r2SCAN+rVV10 run on Li3TlPa2Se6 [C2/m] finished: volume = 26 Å³/atom
DFT (r2SCAN) run on MnSc2Se2S2 [Cm] finished: volume = 22 Å³/atom
r2SCAN+U run on Sr3Ti2TaO9 [P-3m1] finished: volume = 12 Å³/atom
DFT (r2SCAN) run on LaCoAl [P21/c] finished: volume = 21 Å³/atom
DFT (r2SCAN) run on Sr8ZnSn2 [C2/m] finished: volume = 40 Å³/atom
DFT (r2SCAN) run on K2TlAl3F12 [R-3m] finished: volume = 14 Å³/atom
r2SCAN+rVV10 run on Ba2AgAlS4 [P21/c] finished: volume = 25 Å³/atom
DFT (r2SCAN) run on Y2FeZnC [P4/mmm] finished: volume = 18 Å³/atom